[r2SCAN meta-GGA] Hf2Fe2Ge2C [C2/m]: Ge 4p PDOS per atom integrated over occupied states = 3.1, occupied Ge 4p band centre relative to E_F = -4.22 eV, C 2p PDOS per atom integrated over occupied states = 3.4, occupied C 2p band centre relative to E_F = -4.61 eV
[r2SCAN meta-GGA] calcium iron nickel germanide CaFeNiGe₂ [I4̄m2]: Ge 4p PDOS per atom integrated over occupied states = 3.4, occupied Ge 4p band centre relative to E_F = -3.21 eV
[r2SCAN meta-GGA] Ba2Pt3SbO12 [R-3m]: Ba 5p PDOS per atom integrated over occupied states = 6.0, occupied Ba 5p band centre relative to E_F = -11.93 eV, Pt 5d PDOS per atom integrated over occupied states = 7.3, occupied Pt 5d band centre relative to E_F = -4.40 eV, Sb 5s PDOS per atom integrated over occupied states = 0.7, occupied Sb 5s band centre relative to E_F = -8.39 eV
[r2SCAN+rVV10] NaMgSbTe3 [P21/m]: Sb 5s PDOS per atom integrated over occupied states = 1.9, normalized first moment of the occupied Sb 5s projected density of states about the VBM = -8.46 eV, Sb 5p PDOS per atom integrated over occupied states = 2.7, Te 5s PDOS per atom integrated over occupied states = 1.9, normalized first moment of the occupied Te 5s projected density of states about the VBM = -10.56 eV, Te 5p PDOS per atom integrated over occupied states = 4.8
[r2SCAN meta-GGA] strontium hafnium palladium antimonide Sr₂HfPd₃Sb₄ [P4̄m2]: Sb 5p PDOS per atom integrated over occupied states = 3.8, occupied Sb 5p band centre relative to E_F = -3.56 eV
[r2SCAN meta-GGA] Hf3NiPdAuAl3 [P-6]: Hf 5d PDOS per atom integrated over occupied states = 3.0, occupied Hf 5d band centre relative to E_F = -2.67 eV, Ni 3d PDOS per atom integrated over occupied states = 8.9, occupied Ni 3d band centre relative to E_F = -2.56 eV, Pd 4d PDOS per atom integrated over occupied states = 9.1, occupied Pd 4d band centre relative to E_F = -4.40 eV
[r2SCAN meta-GGA] Sr-Ca-Au compound Sr₂Ca₂Au₃ [R3̄m]: Au 5d PDOS per atom integrated over occupied states = 9.9, occupied Au 5d band centre relative to E_F = -4.77 eV
[r2SCAN meta-GGA] GdCu5 [P6/mmm]: Gd 5d PDOS per atom integrated over occupied states = 2.4, occupied Gd 5d band centre relative to E_F = -2.84 eV, Gd 4f PDOS per atom integrated over occupied states = 7.0, occupied Gd 4f band centre relative to E_F = -5.53 eV, Cu 3d PDOS per atom integrated over occupied states = 9.7, occupied Cu 3d band centre relative to E_F = -3.23 eV
[r2SCAN+rVV10] BaAu₂Te₂S₆ [P1̄]: Ba 5p PDOS per atom integrated over occupied states = 6.0, normalized first moment of the occupied Ba 5p projected density of states about the VBM = -12.20 eV, Au 5d PDOS per atom integrated over occupied states = 9.6, normalized first moment of the occupied Au 5d projected density of states about the VBM = -2.55 eV, Te 5s PDOS per atom integrated over occupied states = 1.8, normalized first moment of the occupied Te 5s projected density of states about the VBM = -11.53 eV
[r2SCAN+rVV10] potassium thallium tungsten selenide KTlWSe₄ [P2₁/m]: Se 4p PDOS per atom integrated over occupied states = 4.5, normalized first moment of the occupied Se 4p projected density of states about the VBM = -1.95 eV
[r2SCAN meta-GGA] La-Pd-Zn compound La₄Pd₁₂Zn [Im3̄m]: Zn 3d PDOS per atom integrated over occupied states = 10, occupied Zn 3d band centre relative to E_F = -7.29 eV
[r2SCAN meta-GGA] La-Pt-Cu compound La₃PtCu₃ [Imm2]: Cu 3d PDOS per atom integrated over occupied states = 9.7, occupied Cu 3d band centre relative to E_F = -3.13 eV